Calculated properties

With r2SCAN meta-GGA, we obtain for a (10-14)-oriented surface of rhombohedral RbSrCl₃ [R-3, #148] a surface energy of 0.20 J m⁻². Measurements on ZnTe (F-43m) find a cohesive energy of 109 kcal/mol. Measurements on ZnTe (cubic, F-43m) find a density of 5.636 g/cm³ (single crystal, 298 K). With r2SCAN meta-GGA, we obtain for zinc-blende ZnTe (no spin) a crystallographic density Dx of 5.61 g/cm3 and an E_coh of 2.44 eV/atom. With r2SCAN meta-GGA, we obtain for a (221)-oriented surface of orthorhombic NaCuSe₂ [Cccm, #66] an E_vac − EF of 4.21 eV. With r2SCAN+rVV10, we obtain for orthorhombic In₄Te₃ [Pnnm, #58] a net magnetization of 0.00 μB per atom. With HSE06, with r2SCAN's spin-orbit correction, we obtain for monoclinic CuInTeS [Cc, #9] (light: 638, lifetime: 1, gap: HSE06, bands: semilocal) a calculated band-gap energy (Eg) in the PV cell of 1.06 eV. With r2SCAN+D4, we obtain for hexagonal C₆O₃N₆ [P6₃/m, #176] a bulk modulus of 8 GPa. Calculations on orthorhombic In₄SnO₇ [Pmn2₁, #31] with r2SCAN meta-GGA yield a clamped-ion permittivity ε∞ computed with the r2SCAN functional of 4.16. With r2SCAN+U, we obtain for triclinic Na₄CrO₅ [P1, #1] a bulk modulus of 28 GPa. Calculations on CoGa4Al [I4/mcm] with DFT (PBEsol) yield a volume per atom of 15.2 Å³/atom. Calculations on B1 ThC (no spin) with r2SCAN meta-GGA yield a modulus of rigidity (G) of 78.1 GPa and an E-modulus of 198 GPa. Calculations on cubic Sr₆ZrO₈ [Fm-3m, #225] with r2SCAN meta-GGA yield a net magnetization of 0.00 μB per atom. In the lab, CuAlO2 (delafossite, R-3m) shows a density of 5.06 g/cm³. With r2SCAN meta-GGA, we obtain for 2H delafossite CuAlO₂ a crystallographic density Dx of 5.14 g/cm3, an E_hull (compound itself excluded from the hull) of -27 meV per atom and an E_coh of 5.58 eV/atom. Calculations on a (111)-oriented surface of tetragonal LiYAsH [P4/nmm, #129] with r2SCAN+rVV10 yield a surface energy of 1.16 J m⁻². With r2SCAN meta-GGA, we obtain for triclinic BaBS₃ [P1, #1] an E_f of -1.28 eV/atom. With r2SCAN meta-GGA, we obtain for a (121)-oriented surface of tetragonal MgCdGe₂P₄ [I-4, #82] a surface energy of 0.86 J m⁻². With r2SCAN meta-GGA, we obtain for Mg3Te2Se [Cc] a bulk modulus of 41 GPa.